DFT results

When AgAuGa₂Te₂Se₂ [C2] is calculated with r2SCAN+rVV10, the net magnetization is 0.00 μB per atom.